Computed values

| Crystal | Symmetry | Theory | Maximum sphere-projected spin moment [Bohr magnetons] |
|---|---|---|---|
| elpasolite K2NaCuF6 | - | DFT-r2SCAN | 1.22 |
| Sr2NiRh4Sn3 | P-4m2 | DFT-r2SCAN | 0.73 |
| hexagonal CeIrIn | P-62m | DFT-r2SCAN | 0.46 |
| monoclinic La2CuSn2 | C2/m | DFT-r2SCAN | 0.24 |